r2SCAN meta-GGA gives ScFeRu2C in P4/mmm a logarithmic volume derivative of the magnetic moment of 1.11 and a hydrostatic bulk modulus of 216 GPa.